Simulation summary

formula, space group, system, method, remark, result
gaseous Co(acac)(C2H4), -, name: (acetylacetonato)(ethylene)cobalt, binary-encounter-Bethe (BEB) theory on G0W0 levels//ωB97X-D3(BJ), not checked against measurements, Maxwell-averaged electron ionisation rate coefficient ⟨σv⟩ at Te = 2 eV 8.5e-16 m³/s; Maxwell-averaged electron ionisation rate coefficient ⟨σv⟩ at Te = 3 eV 5.7e-15 m³/s; Maxwell-averaged electron ionisation rate coefficient ⟨σv⟩ at Te = 5 eV 3.4e-14 m³/s; Maxwell-averaged electron ionisation rate coefficient ⟨σv⟩ at Te = 10 eV 1.7e-13 m³/s
surface reaction CH₃CH* → CH₃* + CH* on θ-phase CuAl₂(101) (Al/Cu termination), -, -, RPBE//rev-vdW-DF2, not checked against measurements, "reaction energy relative to isolated adsorbed species, without coadsorbate interactions 0.27 eV"
niobium, Im-3m, Li hopping between interstitial positions, PBEsol on r²SCAN geometries, not checked against measurements; too small to resolve in some methods; activation energies built on it missed their lab check, activation energy for migration in three dimensions 0.01 eV
V_O–H complex near the SiO₂/polar GaN interface, -, "1.4 Å into the amorphous SiO2 from interface 2, the N face, (000-1), of GaN against SiO2", HSE06, one site in one model; includes a wider rearrangement of the stack; the passivant doesn't stay bonded at the defect; a nearby site is lower; a lower state of another sort isn't counted; not checked against measurements, "Eb (>0 bound) vs. interstitial H at 3.9 Å in a-SiO₂, EF = E_VBM(GaN) -1.49 eV; binding energy of H relative to an interstitial H 3.9 Å into the amorphous SiO₂, EF at the GaN midgap (positive = bound) -1.49 eV"
amorphous phase of In-Ga-Zn-O with 2:1:2 cation stoichiometry, -, "O atom (of a hydroxyl; neighbours Zn at 2.02 Å (which has 5 O), In at 2.33 Å (5 O), In at 2.33 Å (5 O); H at 0.991 Å; 0.99 Å from the defect) at interstitial H (charge -1; as a hydroxyl; nearest metals Zn at 2.5 Å, In at 2.7 Å, In at 2.8 Å, In at 3.0 Å and Zn at 3.1 Å)", r2SCAN, "such values missed their lab check; a learned potential made the glass; metals trap two of the electrons, and in HSE06 such forms are almost never as stable as charge +1; includes a lasting rearrangement of the glass", ¹⁷O quadrupolar coupling constant C_Q -4.86 MHz; electric field gradient asymmetry parameter 0.51
4H-silicon carbide, P6₃mc, "Al interstitial defect, 4H polytype, charge +1", HSE06, "from a small supercell, whose images affect the defect strongly", nearest-neighbor Al–C distance 1.83 angstrom; k_stretch(Al–C) for the nearest C 17.4 eV/Å²; distance between Al and its 2nd closest neighboring C atom 1.87 angstrom; bond-stretching force constant between aluminum and its 2nd closest carbon atom 14.2 eV/Å²; interatomic distance r(Al–C) to the 3rd through 4th closest C atoms 1.96 angstrom; radial force constant per pair for the 3rd to 4th shortest Al–C distances 7.7 eV/Å²
F-43m phase of GaP with Be-for-Ga substitution at 6.25% of the Ga positions (doping level 1.5×10²¹ cm⁻³), -, "periodic array of neutral dopants, at the undoped r2SCAN lattice, no spin-orbit coupling", TASK on r²SCAN geometries, not checked against measurements, "M_rms·V_cell for dopant scattering of holes (q = 0.81 Å⁻¹, states 0.29 eV from Ev) 22 eV Å³"
the gas-phase ligand exchange Nb((CH3)3CN)(N(CH3)2)3 + Si2H6 → NbH((CH3)3CN)(N(CH3)2)2 + CH3N(CH3)SiH2SiH3, -, -, r²SCAN-D4 on a saddle from the learned potential OrbMol-v2, not checked against measurements; DFT didn't confirm this saddle, relative electronic energy ΔE of the singlet TS (separated reactants as zero) 11.4 kJ/mol
V_In near the HfO₂/In-terminated InAs(001) interface, -, "3.5 Å into the InAs from interface 2, the lower cation-terminated (001) face of InAs against HfO2, at a site bonded to 4 As", HSE06, one site in one model; the defect moves or rebonds away from this site; not converged with the cell's size; this method missed its lab check, "disproportionation energy U_eff for 2 D^q → D^(q+1) + D^(q−1), q = 0 -0.86 eV"
F-terminated amorphous HfO₂ (6.7 F nm⁻²), -, "F atom (bonded to Xe) of intact adsorbed XeF2, coverage 0.84 per nm²", HSE06 ΔSCF on r²SCAN+rVV10 geometries, "not checked against measurements; one small patch, and a learned potential made the glass; the surface is metastable, as it has a lower form; at best metastable, as a reacted form is lower; less sure, as electrons probably drifted into a level that the hole pulls down", F 1s core-level shift (CLS) from the line of F bound to Xe in gas-phase XeF₂ -0.13 eV
"clean InN(0001) 2x2, In adatom model", -, "reaction B(C2H5)3(g) → B(C2H5)2* + C2H5* (dissociative adsorption; B(C2H5)2 goes to the In adatom and C2H5 to the In rest atom) at an adatom and the nearest rest atom (bare In and bare In), 1.30 nm² cell", RPBE//r²SCAN+rVV10, r2SCAN+rVV10 missed its lab check on barriers; its electronic state is in doubt; the path was followed in a higher electronic state, ETS relative to separated reactants 1.86 eV
cluster of 6 aluminum atoms on adsorbate-free CoSi₂(111) whose surface is a Si-Co-Si trilayer, -, unreacted with the surface, r²SCAN+rVV10, "this method missed its lab check; a larger cell may hold a lower, longer shape", E(heaped or upright) − E(flat-lying) 0.87 eV